Computed values

r²SCAN run on reduced-density amorphous InGaZnO₄ (ρ = 5.53 g cm⁻³), O atom (bonded to 2 Ga and 1 Zn; 2.66 Å from the defect) at interstitial H (charge -1; as H on metal; nearest metals Ga at 1.7 Å, Zn at 1.8 Å, Zn at 2.1 Å, Zn at 3.3 Å and Ga at 3.7 Å) (remark: not checked against measurements; a learned potential made the glass; usually not the lowest form at this charge; includes a lasting rearrangement of the glass; without the cell's charged background, about 0.2 eV higher per unit of positive charge; with the core hole its sign may differ) finished: initial-state O 1s binding energy relative to the average for oxygen in the defect-free film = 0.00 eV, initial-state oxygen 1s core-electron binding energy minus that of the same atom without the defect = -0.26 eV
transition-state theory on rev-vdW-DF2//r2SCAN+rVV10 run on amorphous SiO2 with 4.1 OH per nm², reaction [C2H3O2]* + HfI4 → I* + [C2H3O2]HfI3 at a full inhibitor layer of acetic acid (bound by AcOH + OH* → C2H3O2* + H2O; 3.4 per nm²), 1.45 nm² cell, gas at 10 Pa (remark: not checked against measurements; one patch of a glass that a learned potential made; the slab has a lower form; with estimated vibrations) finished: log10 of the net rate per site in s⁻¹ at 150 °C, for this reaction in the absence of competing ones = -9.1, log10 of the net rate per site in s⁻¹ at 250 °C, for this reaction in the absence of competing ones = -7.2, log10 of the net rate per site in s⁻¹ at 350 °C, for this reaction in the absence of competing ones = -6.2
rev-vdW-DF2 run on BHCl* → BH* + Cl* on W(110) (remark: this method missed its lab check) finished: activation barrier relative to the adsorbed reactant = 0.40 eV
r²SCAN run on m-HfO₂, gold replacing hafnium (Au(Hf)), net magnetization 1 μB (q = -2), 0 μB (q = -3) (remark: it has rearranged away from the named sites; the carrier changes its orbital on the way; one vibration describes it poorly; such barriers missed their lab check, and real ones can be far lower) finished: classical thermal barrier for electron capture from the 1D configuration-coordinate model, starting charge state -2 = 0.03 eV, activation barrier for capture of an electron at charge -2, Marcus model = 0.00 eV